Within DFT (PBEsol), FeCo4(110) [I4/m, no. 87] (13.2 Å thick layer) is found to have a WF of 4.5 eV.

A (0001) film of TaCo2Ni (about 12 Å thick (on the ordered crystal's own axes), with Ir for the outermost Co) was studied in DFT (r2SCAN) (remark: doubtful), where its WF equals 5.4 eV.

CaZn3Al(100) [I4mm, no. 107] (4.2 Å thick layer) was studied in HSEsol, where its WF equals 3.4 eV.

The (100) surface of BaCaZn [P4/nmm] (9.6 Å film) was studied in HSEsol, where its WF equals 2.7 eV.

Ni2AgSi(110) [P4/mmm, no. 123] (3.9 Å thick layer) was studied in DFT (r2SCAN), where its WF equals 4.6 eV.

The (100) surface of BaSr4Ca8 [C2/m] (18.9 Å film) was studied in DFT (r2SCAN), where its WF equals 2.7 eV.

The (100) surface of FePtNi2 [I-4m2] (7.3 Å film) was studied in DFT (PBEsol), where its WF equals 5.0 eV.

A slab model of the (100) surface of Ta3WMo2 (approximately 9 Å thick, indexed in the unit cell of the ordered structure) was studied in DFT (PBEsol), where its WF equals 4.8 eV.

TaNiAl2(110) [P4/mmm, no. 123] (4.0 Å thick layer) was studied in DFT (r2SCAN) (remark: doubtful), where its WF equals 4.4 eV.

Ti2Ga5(100) [P4/mbm, no. 127] (4.5 Å thick layer) was studied in PBEsol+D3(BJ)+SOC, where its WF equals 3.9 eV.

Within rVV10, a two-dimensional structure of BiTeSe4 [P-1, no. 2] (layer count 1) is found to have a WF of 5.9 eV.

The (11-20) surface of Zr2C [R-3m] (8.3 Å film) was studied in DFT (r2SCAN), where its WF equals 3.0 eV.